Computed values

r2SCAN meta-GGA predicts that PtPd$_{2}$Fe$_{3}$ [Cmmm, No. 65] has a real part of the dielectric constant at a wavelength of 633 nm of -7.4 and an imaginary relative permittivity (2nk) at 633 nm of 26. r2SCAN meta-GGA predicts that Ga$_{3}$Cu$_{8}$Sc [P3m1, No. 156] has a real part of the dielectric constant at a wavelength of 633 nm of -18 and an imaginary relative permittivity (2nk) at 633 nm of 24. r2SCAN meta-GGA gives Sn$_{2}$Ni$_{3}$Mg [P6/mmm, No. 191] a real part of the dielectric constant at a wavelength of 633 nm of -3.7 and an imaginary relative permittivity (2nk) at 633 nm of 13. r2SCAN meta-GGA gives SnPdBa [P2$_{1}$/c, No. 14] a real part of the dielectric constant at a wavelength of 633 nm of -2.5 and an imaginary relative permittivity (2nk) at 633 nm of 13. r2SCAN+rVV10 gives Ba2InN [Cmcm] a real part of the dielectric constant at a wavelength of 633 nm of 4.3 and an imaginary relative permittivity (2nk) at 633 nm of 16. r2SCAN meta-GGA gives Zn$_{4}$Cu$_{3}$Ru [P4/mmm, No. 123] a real part of the dielectric constant at a wavelength of 633 nm of -5.2 and an imaginary relative permittivity (2nk) at 633 nm of 23. r2SCAN meta-GGA predicts that Ca2Mg15In2 [R-3m] has a real part of the dielectric constant at a wavelength of 633 nm of -28 and an imaginary relative permittivity (2nk) at 633 nm of 20. r2SCAN meta-GGA gives AlCrRh$_{2}$ [P4/mmm, No. 123] a real part of the dielectric constant at a wavelength of 633 nm of 3.3 and an imaginary relative permittivity (2nk) at 633 nm of 21. r2SCAN meta-GGA predicts that AlAgLa$_{4}$ [P2$_{1}$/m, No. 11] has a real part of the dielectric constant at a wavelength of 633 nm of -10 and an imaginary relative permittivity (2nk) at 633 nm of 23. r2SCAN meta-GGA gives VScP [P4/nmm, No. 129] a real part of the dielectric constant at a wavelength of 633 nm of 1.3 and an imaginary relative permittivity (2nk) at 633 nm of 18. r2SCAN meta-GGA gives Co$_{4}$CaGe$_{6}$ [I$\bar{4}$2m, No. 121] a real part of the dielectric constant at a wavelength of 633 nm of 19 and an imaginary relative permittivity (2nk) at 633 nm of 22. r2SCAN meta-GGA predicts that SnGa$_{3}$Ir$_{4}$Sr$_{2}$ [P$\bar{4}$m2, No. 115] has a real part of the dielectric constant at a wavelength of 633 nm of -4.2 and an imaginary relative permittivity (2nk) at 633 nm of 24. r2SCAN meta-GGA gives Hf12In3Bi [P4/mmm] a real part of the dielectric constant at a wavelength of 633 nm of -5.3 and an imaginary relative permittivity (2nk) at 633 nm of 21. r2SCAN meta-GGA predicts that IrCo$_{8}$ [I4/mmm, No. 139] has a real part of the dielectric constant at a wavelength of 633 nm of -8.4 and an imaginary relative permittivity (2nk) at 633 nm of 24. r2SCAN meta-GGA gives GaCu$_{4}$Ca$_{2}$Si$_{3}$ [P$\bar{4}$m2, No. 115] a real part of the dielectric constant at a wavelength of 633 nm of -5.2 and an imaginary relative permittivity (2nk) at 633 nm of 12. r2SCAN meta-GGA predicts that AlInLa [P$\bar{6}$m2, No. 187] has a real part of the dielectric constant at a wavelength of 633 nm of 3.1 and an imaginary relative permittivity (2nk) at 633 nm of 16. r2SCAN meta-GGA gives AlDyGe [Cmcm, No. 63] a real part of the dielectric constant at a wavelength of 633 nm of 4.5 and an imaginary relative permittivity (2nk) at 633 nm of 24. r2SCAN meta-GGA gives Ir$_{2}$NiCr [I4/mmm, No. 139] a real part of the dielectric constant at a wavelength of 633 nm of -4.1 and an imaginary relative permittivity (2nk) at 633 nm of 32. r2SCAN+rVV10 predicts that Ba$_{5}$P$_{5}$I$_{3}$ [C2/m, No. 12] has a real part of the dielectric constant at a wavelength of 633 nm of 7.0 and an imaginary relative permittivity (2nk) at 633 nm of 1.6. r2SCAN meta-GGA predicts that ZnAg$_{5}$ [R32, No. 155] has a real part of the dielectric constant at a wavelength of 633 nm of -22 and an imaginary relative permittivity (2nk) at 633 nm of 5.3. r2SCAN meta-GGA gives Ga$_{6}$Pd$_{4}$Y [P$\bar{6}$m2, No. 187] a real part of the dielectric constant at a wavelength of 633 nm of -13 and an imaginary relative permittivity (2nk) at 633 nm of 17. r2SCAN meta-GGA predicts that Cu$_{2}$PtPd [P4/mmm, No. 123] has a real part of the dielectric constant at a wavelength of 633 nm of -7.6 and an imaginary relative permittivity (2nk) at 633 nm of 21. r2SCAN meta-GGA predicts that Rh3Ga4 [R-3m] has a real part of the dielectric constant at a wavelength of 633 nm of -4.4 and an imaginary relative permittivity (2nk) at 633 nm of 20. r2SCAN meta-GGA gives GaAu$_{5}$Ag$_{6}$ [Immm, No. 71] a real part of the dielectric constant at a wavelength of 633 nm of -17 and an imaginary relative permittivity (2nk) at 633 nm of 6.8. r2SCAN meta-GGA predicts that Au$_{6}$Ag$_{2}$Pt [C2/m, No. 12] has a real part of the dielectric constant at a wavelength of 633 nm of -8.5 and an imaginary relative permittivity (2nk) at 633 nm of 11. r2SCAN meta-GGA predicts that Zr$_{4}$C$_{3}$Sb [P6$_{3}$/mmc, No. 194] has a real part of the dielectric constant at a wavelength of 633 nm of -2.8 and an imaginary relative permittivity (2nk) at 633 nm of 15. r2SCAN meta-GGA predicts that Cu$_{3}$Ca$_{2}$Ge$_{5}$ [Ibam, No. 72] has a real part of the dielectric constant at a wavelength of 633 nm of 1.0 and an imaginary relative permittivity (2nk) at 633 nm of 19. r2SCAN meta-GGA predicts that Zr$_{3}$GeO [Cmcm, No. 63] has a real part of the dielectric constant at a wavelength of 633 nm of 4.0 and an imaginary relative permittivity (2nk) at 633 nm of 19. r2SCAN meta-GGA predicts that CuLaGe [P6$_{3}$/mmc, No. 194] has a real part of the dielectric constant at a wavelength of 633 nm of 2.9 and an imaginary relative permittivity (2nk) at 633 nm of 14. r2SCAN meta-GGA predicts that SrPdAg2In [Imm2] has a real part of the dielectric constant at a wavelength of 633 nm of -13 and an imaginary relative permittivity (2nk) at 633 nm of 9.4. r2SCAN meta-GGA gives Hf$_{3}$ScC$_{4}$ [P2/c, No. 13] a real part of the dielectric constant at a wavelength of 633 nm of -2.7 and an imaginary relative permittivity (2nk) at 633 nm of 12. r2SCAN meta-GGA predicts that Sr2Pd2Si [C2/c] has a real part of the dielectric constant at a wavelength of 633 nm of -3.8 and an imaginary relative permittivity (2nk) at 633 nm of 14.